1. Pd5TlS (space group P4/mmm, No. 123), (111)-oriented surface: DFT (r2SCAN) surface energy σ 1.00 J/m2
2. Cu2ZnGeTeS3 (space group Cm), (021) surface: r2SCAN+rVV10 (remark: may be polar) surface energy σ 0.60 J/m2
3. Y6CoTe2 (space group Amm2), (011) surface: DFT (r2SCAN) surface energy σ 0.63 J/m2
4. TmCoB (space group P4/nmm, No. 129), (001)-oriented surface, ISPIN = 1: DFT (r2SCAN) surface energy σ 0.93 J/m2
5. InGaTe (space group I41md, No. 109), (001)-oriented surface: DFT (r2SCAN) surface energy σ 0.42 J/m2
6. fluorite-type AuGa2, (331)-oriented surface: DFT (r2SCAN) surface energy σ 0.78 J/m2
7. Bi3Te (space group Pmm2, No. 25), (010)-oriented surface: r2SCAN+rVV10 surface energy σ 0.40 J/m2
8. L10 MnPd (space group P4/mmm), (212) surface: DFT (r2SCAN) surface energy σ 1.85 J/m2